| crystal | case | theory | remark | barrier to hop into a neighbouring Ir vacancy [eV] |
|---|---|---|---|---|
| Ta on Ir's site in amorphous Ir45Ta55 | mean over sites | PBEsol on r²SCAN geometries | not checked against measurements; a learned potential made the glass; some hops end in hardly any well; only 1 site gave a value; sites were chosen for an easy hop of the host's atom | 0.22 |